Within r2SCAN meta-GGA, HfPd₄Zn₅(101) surface [P4/mmm] (d_slab = 9.1 Å) is found to have an average distance from each atom to its closest neighbor of 2.580 Å, a slab thickness between the outermost nuclei of 8.201 Å and a minimum nearest-neighbour distance of 2.524 Å.
Within r2SCAN meta-GGA, V₃NiIr₂ [C2/m] is found to have an average distance d_avg from Ir to the 12 nearest atoms of 2.652 Å and an average distance d_avg from Ni to the 12 nearest atoms of 2.629 Å.